{"compound": "cubic boron arsenide", "space_group": "F-43m, No. 216", "system": "H_As, neutral, H relaxed off-center", "method": "PBEsol", "remark": "from a small supercell, whose images affect the defect strongly", "shortest H–B distance among the neighbors of H and of its initial site [angstrom]": 1.19, "longitudinal spring constant between hydrogen and its nearest boron atom among the neighbors of its relaxed and initial positions [eV/Å²]": 21.4, "length of each of the 3 shortest H–As contacts, counting neighbors of H and of its unrelaxed position [angstrom]": 2.66, "H–As stretching force constant for the 3 nearest As atoms among the neighbors of H and of its initial site [eV/Å²]": 1.0, "hydrogen–boron separation (2nd–4th closest B atoms neighbouring H or its initial position) [angstrom]": 2.68, "longitudinal spring constant between hydrogen and its 2nd through 4th nearest boron atoms among the neighbors of its relaxed and initial positions [eV/Å²]": 0.3}
{"compound": "zinc blende boron nitride", "system": "H_N, charge state +1, 1 unpaired electron", "method": "HSE06", "remark": "from a small supercell, whose images affect the defect strongly", "dNN(H–B) [angstrom]": 1.22, "H–B stretching force constant for the nearest B atom [eV/Å²]": 12.1, "H–B distance to the 2nd nearest B atom [angstrom]": 1.93, "H–B stretching force constant for the 2nd nearest B atom [eV/Å²]": -0.2, "d(H–B) for the 3rd–4th nearest B atoms [angstrom]": 1.96, "H–B bond-stretching force constant k (3rd–4th closest B atoms) [eV/Å²]": -0.4}